DFT (PBEsol) predicts that orthorhombic Au₅Al₃ (space group Cmmm, No. 65) has a calculated Eg of 0.0 eV.
MACE-MPA-0 (machine-learned potential) predicts that TiNb4 (space group I4/m) has a lowest zone-center optical phonon frequency (negative if imaginary) of 135.7 1/cm.
r2SCAN meta-GGA gives rhombohedral Sc₃GaSe₃S₃ (space group R3, No. 146) an E_f of -1.6 eV atom⁻¹.
HSE06 hybrid DFT predicts that orthorhombic ordered HgSnAs₀.₅Sb₁.₅ (space group Amm2, No. 38) has a calculated Eg of 0.0 eV.
PET-OMat-S (machine-learned potential) predicts that cubic Mn₂CoSi (space group F4̄3m, No. 216) (remark: doubtful: the cell is unstable against strain in DFT) has a bulk modulus B of 211 GPa.
OFR2 gives Ru2RhNi2Ga5 (space group R-3m) (+1% uniaxial strain along [0001]) a reflectance at 589 nm of 47.64 %, a 589 nm refractive index of 2.837, an extinction coefficient κ (λ = 589 nm) of 2.637, a 193 nm refractive index of 2.555 and an extinction coefficient κ (λ = 193 nm) of 2.384.
PET-OMat-S (machine-learned potential) gives Lu6ZnIn2 (space group P-62m) a bulk modulus B of 55 GPa.
HSE06 hybrid DFT gives monoclinic Ag₄Au₅Zn (space group P2/m, No. 10) (under uniaxial strain of +0.5% in the [100] direction) a calculated Eg of 0.0 eV.
PET-OMat-S (machine-learned potential) predicts that rhombohedral Zr₂AuAl₃ (space group R3̄m, No. 166) has a Hill shear modulus of 80.44 GPa, a Young's modulus (Voigt–Reuss–Hill average) of 197.0 GPa, a stiffness matrix element C11 of 223.6 GPa, a stiffness matrix element C12 of 52.24 GPa, a stiffness matrix element C13 of 72.50 GPa and a stiffness matrix element C33 of 233.5 GPa.
HISS predicts that cubic Ru₃Ge (space group Pm3̄m, No. 221) has a density of states within about 0.2 eV of the Fermi energy of 0.429 states/eV per atom, a spin polarization near the Fermi level of -48.99 % and a max. atomic spin moment ms of 1.488 μB.
HSE06 hybrid DFT predicts that trigonal MnNiSe₂O₈ (space group P3̄m1, No. 164) (remark: not the ground state) has an a of 5.345 angstrom, a density ρ of 4.293 g/cm³ and an avg. NN distance rNN of 1.720 angstrom.
DFT (PBEsol) predicts that FeIr2Co (space group Pmmn) (+1% biaxial strain in the (001) plane) has a volume per atom of 12 Å3/atom.
TM predicts that monoclinic ordered CuVSe₁.₅S₁.₅ (space group Pm, No. 6) has a density of states within about 0.2 eV of the Fermi energy of 0.573 states/eV per atom.
DFT (PBEsol) predicts that orthorhombic ordered Ga₀.₆₂₅Al₀.₃₇₅Sb (space group Amm2, No. 38) has a volume per atom of 29 Å3/atom.
PET-OMat-S (machine-learned potential) predicts that orthorhombic LaPdInGa₂ (space group Imm2, No. 44) has a lowest zone-center optical phonon frequency (negative if imaginary) of 59.80 1/cm.
HSE06+D3(BJ) gives triclinic C₁₂H₁₄Cl₄N₄O₂Pt (space group P1̄, No. 2) a calculated Eg of 2.7 eV.